formula, system, theory, remark, vertical detachment energy of the anion [eV]
gaseous CF2, name: difluorocarbene, ωB97M-V//ωB97X-D3(BJ), not checked against measurements, 0.75